r2SCAN meta-GGA gives O interstitial in amorphous In-Ga-O (In:Ga = 3:1) (remark: a learned potential made the glass; not checked against measurements; it may sooner change its charge at some sites; a lower hop is often missed) a standard deviation over sites of the lowest single-hop barrier (charge -2, the spare oxide ion moves on) of 0.34 eV.